DFT results

[r2SCAN+rVV10] MgSn2Se5 in P2/c, Ag(i) defect (remark: in a cell of 32 atoms): partial atomic volume of a single added Ag atom = 6.8 Å^3
[r2SCAN+rVV10] In4Se5S in I-4m2, Ag(i) defect: partial atomic volume of a single added Ag atom = 0.7 Å^3, change in total magnetization of the cell upon insertion of one Ag atom = 0.00 μB
[r²SCAN] PbGaF7 in Imma, Ag(i) defect: partial atomic volume of a single added Ag atom = 48.7 Å^3, change in total magnetization of the cell upon insertion of one Ag atom = 0.00 μB
[r2SCAN+rVV10] Mg2HfTe4 in P4122, interstitial Ag: partial atomic volume of a single added Ag atom = 12.1 Å^3, change in total magnetization of the cell upon insertion of one Ag atom = 0.00 μB
[r2SCAN+rVV10] Hg2GeTe2Se2 in C2, interstitial Ag: partial atomic volume of a single added Ag atom = 34.1 Å^3, change in total magnetization of the cell upon insertion of one Ag atom = 0.00 μB